{"formula": "tetragonal CaCoNiGe2", "sg": "I-4m2", "case": "(001) biaxial strain, ε = -1%", "xc": "MGGAC", "DOS within ~0.2 eV of E_F [states/eV per atom]": 0.457, "electron spin polarization in an energy window around E_F [%]": 14.94, "largest single-site spin moment (m_max) [Bohr magnetons]": 1.122}
{"formula": "trigonal InB2P2Sb", "sg": "P3m1", "xc": "r2SCAN meta-GGA", "formation energy [eV per atom]": 0.17}
{"formula": "Sn2GeSi5", "sg": "Imm2", "xc": "r2SCAN meta-GGA", "cell length a [Å]": 8.146, "unit-cell edge length b [Å]": 8.147, "unit-cell parameter c [Å]": 11.52, "mass per unit volume [g/cc]": 3.913, "average nearest-neighbour interatomic distance [Å]": 2.441}
{"formula": "trigonal InAl5P2As4", "sg": "P3m1", "case": "at 1 gigapascals", "xc": "DFT-LDA", "cell volume per atom [Å³ per atom]": 22.2}